Calculated properties

silicon-I, pair made of a substitutional C impurity and a substitutional As impurity (C_Si–As_Si), most favourable atomic arrangement for each defect charge / DD-r²SCAN (remark: the pair may not be bound) / lowest of the three principal elastic dipole components, charge +1, Fermi level pinned to the VBM (positive = lattice dilation) -13.4 eV / intermediate principal value of the elastic dipole tensor (positive = expansive) for charge state +1, Fermi level at the VBM -13.4 eV / maximum eigenvalue of the elastic dipole tensor Pij for q = +1 and EF = E_VBM (positive = expansive) -11.9 eV
C54-titanium disilicide, Si antisite on the Ti site (Si_Ti) / RPBE (remark: not checked against measurements) / algebraically smallest eigenvalue of Pij, the elastic dipole tensor (positive if the crystal expands) -3.8 eV / intermediate eigenvalue of the elastic dipole tensor (positive for lattice expansion) 1.3 eV / largest principal value of the elastic dipole tensor (positive for lattice expansion) 7.1 eV
4H-silicon carbide, Be-on-C substitution (Be_C), most favourable atomic arrangement for each defect charge / r2SCAN (remark: the same atoms are lower as another defect; not checked against measurements) / lowest of the three principal elastic dipole components, charge -2, Fermi level pinned to the VBM (positive = lattice dilation) 12.8 eV / intermediate principal value of the elastic dipole tensor (positive = expansive) for charge state -2, Fermi level at the VBM 12.8 eV / maximum eigenvalue of the elastic dipole tensor Pij for q = -2 and EF = E_VBM (positive = expansive) 20.7 eV
HZO (Pc, monoclinic), pair made of interstitial H and a Mg-on-Hf substitution (Hᵢ–Mg_Hf), ordered phase of the alloy, minimum-energy defect configuration at each q / HSE06 (remark: not checked against measurements) / lowest of the three principal elastic dipole components, charge -1, Fermi level pinned to the VBM (positive = lattice dilation) 0.2 eV / intermediate principal value of the elastic dipole tensor (positive = expansive) for charge state -1, Fermi level at the VBM 2.7 eV / maximum eigenvalue of the elastic dipole tensor Pij for q = -1 and EF = E_VBM (positive = expansive) 5.4 eV
beta-silicon nitride (P6₃/m, hexagonal), Al-on-Si substitution (Al_Si), most favourable atomic arrangement for each defect charge / r2SCAN (remark: not checked against measurements) / lowest of the three principal elastic dipole components, charge -1, Fermi level pinned to the VBM (positive = lattice dilation) 5.5 eV / intermediate principal value of the elastic dipole tensor (positive = expansive) for charge state -1, Fermi level at the VBM 8.0 eV / maximum eigenvalue of the elastic dipole tensor Pij for q = -1 and EF = E_VBM (positive = expansive) 9.1 eV
wurtzite BeO (P63mc), vacancy of O, in its lowest form at each charge / r2SCAN (remark: not checked against measurements) / lowest eigenvalue of the elastic dipole tensor in charge state 0 (positive for lattice expansion) -2.9 eV / median of the three elastic dipole tensor eigenvalues for the defect with charge 0 (positive when the crystal tends to expand) -2.4 eV / elastic dipole tensor, max. principal value (q = 0, > 0 for expansion) -2.4 eV
anatase titanium dioxide (I4₁/amd, tetragonal), interstitial H (Hᵢ), most stable configuration on the diffusion path / HSE06 (remark: a rival form or path lies close; not checked against measurements) / lowest of the three principal elastic dipole components, charge +1, Fermi level pinned to the VBM (positive = lattice dilation) 2.4 eV / intermediate principal value of the elastic dipole tensor (positive = expansive) for charge state +1, Fermi level at the VBM 3.7 eV / maximum eigenvalue of the elastic dipole tensor Pij for q = +1 and EF = E_VBM (positive = expansive) 4.9 eV
IGZO (P2/m, monoclinic), pair made of the Zn vacancy and a Ga antisite on the Zn site (V_Zn–Ga_Zn), cation-ordered supercell, global-minimum configuration found per charge state / HSE06 (remark: not checked against measurements) / lowest of the three principal elastic dipole components, charge -1, Fermi level pinned to the VBM (positive = lattice dilation) -5.4 eV / intermediate principal value of the elastic dipole tensor (positive = expansive) for charge state -1, Fermi level at the VBM -1.9 eV / maximum eigenvalue of the elastic dipole tensor Pij for q = -1 and EF = E_VBM (positive = expansive) -0.9 eV